Sr₂SmSbO₆ (P2₁/c) by r2SCAN -> elastic modulus c44 71.7 GPa, elastic modulus c55 62.2 GPa, elastic modulus c66 87.6 GPa, elastic modulus c15 -0.9 GPa, elastic modulus c25 8.3 GPa, elastic modulus c35 -9.8 GPa
AgAuO₂ (I4₁22) by r2SCAN -> g(EF) 0.14 per eV per atom
Y₃NiRu (Pmmn) by r2SCAN -> imaginary dielectric function ε2 (interband only) at 3 eV 14, imaginary dielectric function ε2 (interband only) at 5 eV 5.6
CsLiPuCl₆ (P3̄1c) by r2SCAN+rVV10 shifted to the HSE06 gap -> n⊥c (λ = 589 nm) 1.71, refractive index n in the crystallographic c direction at λ = 589 nm 1.68